DFT results

gas-phase reaction Ge(OEt)2 → Ge(OEt) + OEt by ωB97M(2)//PBE0-D3(BJ) (remark: not checked against measurements) -> ΔH$_{diss}$(298 K) of the bond 393.0 kJ mol⁻¹
Sn2/Ru(0001), lowest-lying isomer found, unreacted with the support by r2SCAN+rVV10 (remark: this method missed its lab check) -> −E$_{form}$ per atom of the adsorbed cluster, relative to isolated adatoms (positive = stable) 0.08 eV, E$_{detach}$ (one atom to an isolated adatom) 0.15 eV, cluster binding energy per atom with respect to atoms in vacuum (> 0 if bound) 4.78 eV
gas-phase dissociative electron attachment e⁻ + RhCp(C2H4)(CO) → RhCp(C2H4)⁻ + CO by r2SCAN-D4//ωB97X-D3(BJ) (remark: not checked against measurements) -> thermochemical threshold E$_{th}$(0 K) 1.38 eV
low-density amorphous InGaZnO$_{4}$ (5.24 g/cm³), O atom (bonded to 1 In, 1 Ga and 1 Zn at 1.83 to 2.14 Å), pristine structure from quench run 3 by r²SCAN (remark: such values missed their lab check; a learned potential made the glass) -> C_Q(¹⁷O) 4.69 MHz, η$_{Q}$ 0.28
TiO$_{2}$(110) (rutile, chlorinated, terminal Cl: 2.6 nm⁻², bridging Cl: 2.6 nm⁻²), etch step *TiCl2 + HCl(g) → *TiCl2-Cl + H (on 1 O) (HCl splitting its H-Cl bond), initial bonds (Å) of one Ti at the site: O 1.83, O 1.84, O 1.96, O 2.01, Cl 2.47, Cl 2.50, cell area (nm²): 1.15 by HSE06-D3(BJ)//r2SCAN+rVV10 (remark: not checked against measurements; includes the strain of a crowded layer; sensitive to the slab's thickness) -> adsorption energy before reaction (negative if bound) -0.69 eV
L10 CuAu, (101) single crystal, transport along [010], fully diffuse surface scattering (p = 0) by RPBE + a Boltzmann size-effect model (remark: not checked against measurements; its bulk resistivity comes from a calculation that missed its lab check; the lattice has imaginary phonons at 295 K in one or more functionals) -> electrical resistivity as a 5 nm thin film at 295 K 8.93 μΩ-cm, electrical resistivity as a 10 nm thin film at 295 K 6.50 μΩ-cm, electrical resistivity as a 20 nm thin film at 295 K 5.08 μΩ-cm
wurtzite GaN containing 41.7 at.% gadolinium relative to total cations, fully relaxed, single Ga$_{28}$Gd$_{20}$N$_{48}$ SQS by r2SCAN+rVV10 (remark: not checked against measurements) -> thickness-mode electromechanical coupling coefficient kt² 9.5 %
non-crystalline In–Ga–Zn oxide with [In]:[Ga]:[Zn] = 1:3:2, O atom (bonded to 1 In, 1 Ga and 2 Zn; 2.86 Å from the defect) at interstitial H (charge -1; as H on metal; nearest metals In at 1.8 Å, Ga at 2.7 Å, Ga at 2.7 Å, Zn at 2.8 Å and Zn at 2.9 Å) by r²SCAN (remark: such values missed their lab check; a learned potential made the glass; usually not the lowest form at this charge; the sign means little, as η is near 1) -> C_Q(¹⁷O) 3.38 MHz, η$_{Q}$ 0.93